Calculated properties

compound & symmetry & system & functional & remark & result \\
\hline
adlayer of CH$_{2}$CHCH$_{2}$ on the Si-terminated (111) surface of CoSi$_{2}$ & - & lateral cell area: 1.12 nm² & rev-vdW-DF2 & not checked against measurements; the surface itself rearranges; a forced packing, past saturation & mean formation energy per adsorbate (9.0 per nm², against CH4(g) and H2(g)) 3.68 eV \\
boron arsenide & No. 216 & tensile loading in the [111] direction, uniaxial stress state & r²SCAN & not checked against measurements & engineering tensile strain at the peak stress 15 % \\
pair of neutral Br and Bi atoms in vacuum & - & lowest-lying state found, unrestricted orbitals & scalar-relativistic r²SCAN & - & expectation value of S² (0.8 Å apart) 2.03; expectation value of S² (0.9 Å apart) 2.02; expectation value of S² (1 Å apart) 2.02; expectation value of S² (1.1 Å apart) 2.01; expectation value of S² (1.2 Å apart) 2.01; expectation value of S² (1.3 Å apart) 2.01 \\
amorphous Al$_{2}$O$_{3}$ with 7.2 OH/nm² & - & reaction Si(nPr)Cl3 → SiC3H7Cl2* + Cl* (Si(nPr)Cl3 = trichloro(propyl)silane), slab cell with a surface area of 1.11 nm² & ωB97M-V//r²SCAN+rVV10 & not checked against measurements; one patch of a glass that a learned potential made; other bonds change too; the slab has a lower form & reaction energy (from the separated reactants to the adsorbed products, with the surface annealed) -1.61 eV \\
surface reaction Si$_{2}$Cl$_{6}$* → SiCl$_{2}$SiCl$_{3}$* + Cl* on the Si-terminated IrSi(011) surface (axes b < a < c) & - & - & RPBE//rev-vdW-DF2 & - & energy of the transition state relative to the gas-phase reactant 1.51 eV \\
B3 aluminum phosphide & - & substitutional tungsten impurity at the aluminum site, charge state +1, 2 unpaired electrons & HSE06 & - & distance from W to P (the 4 nearest P) 2.37 Å; stretching force constant between W and P (the 4 nearest P) 10.8 eV/Å² \\
Zn$_{2}$La & No. 74 & DFT-r2SCAN optimised structure, a$_{0}$ < c$_{0}$ < b$_{0}$ & LAK & - & ballistic conductance per area (across the (001) plane) 0.491 ×10¹⁵ S/m²; ballistic conductance per area (across the (100) plane) 0.518 ×10¹⁵ S/m²; ballistic conductance per area (across the (010) plane) 0.539 ×10¹⁵ S/m²; ballistic conductance per area (across the (110) plane) 0.555 ×10¹⁵ S/m²; ballistic conductance per area (across the (101) plane) 0.515 ×10¹⁵ S/m²; ballistic conductance per area (across the (011) plane) 0.531 ×10¹⁵ S/m² \\
layer of atomic H on the Al-terminated Al3Ta(110) surface & - & hydrogen coverage 10.0 nm⁻² & rev-vdW-DF2 & this method missed its lab check on pure metals & mean adsorption energy per H atom (H taken from gaseous ½ H2, negative if exothermic) -0.13 eV \\